Simulation summary

Formula, Space group, Case, Functional, Distance between the Cd-Te neighbours that the load stretches most (at 12.5% tensile strain) [Å], Distance between the Cd-Te neighbours that the load stretches most (at 15% tensile strain) [Å], Distance between the Cd-Te neighbours that the load stretches most (at 17.5% tensile strain) [Å], Distance between the Cd-Te neighbours that the load stretches most (at 20% tensile strain) [Å], Distance between the Cd-Te neighbours that the load stretches most (at 22.5% tensile strain) [Å], Distance between the Cd-Te neighbours that the load stretches most (at 25% tensile strain) [Å]
CdTe, F-43m, "in tension along [221], other stresses relaxed", r²SCAN, 2.982, 3.022, 3.064, 3.097, 3.142, 3.184